r²SCAN predicts that triclinic Pm<sub>15</sub>LuSe<sub>8</sub>O<sub>48</sub> [P1] has a ΔH<sub>f</sub> of -2.50 eV atom⁻¹.

PBE0 predicts that tetragonal NiIn<sub>7</sub>Si<sub>4</sub>F<sub>24</sub> [P-42m] has a ΔH<sub>f</sub> of -2.61 eV atom⁻¹.

r²SCAN predicts that tetragonal V<sub>3</sub>Cu<sub>2</sub> intermetallic [I4/mmm] has a ΔH<sub>f</sub> of 0.00 eV atom⁻¹.

r²SCAN+rVV10 predicts that rhombohedral CaAg<sub>6</sub>Sn<sub>2</sub> intermetallic [R-3m] has a ΔH<sub>f</sub> of 0.01 eV atom⁻¹.

r²SCAN+rVV10 predicts that monoclinic yttrium copper telluride YCu<sub>2</sub>Te<sub>3</sub> [C2/m] has a ΔH<sub>f</sub> of -0.69 eV atom⁻¹.

r²SCAN gives orthorhombic LaNi<sub>2</sub>Al<sub>3</sub> intermetallic [Cmcm] a ΔH<sub>f</sub> of -0.65 eV atom⁻¹.

r²SCAN predicts that monoclinic FeSbSe [P2<sub>1</sub>/c] has a ΔH<sub>f</sub> of -0.14 eV atom⁻¹.

r²SCAN gives AgAlSnSe4 [I-4] a ΔH<sub>f</sub> of -0.60 eV atom⁻¹.